Calculated properties

## Pt2Ni3Ge4 [#156]
HSE06 results
density of states N(E) averaged over approximately EF ± 0.2 eV: 0.346 states/eV per atom

## VWIn [#156], in the VWAl lattice
PBEsol results
density of states N(E) averaged over approximately EF ± 0.2 eV: 0.286 states/eV per atom
Fermi-surface average of vF: 4.967 10⁵ m/s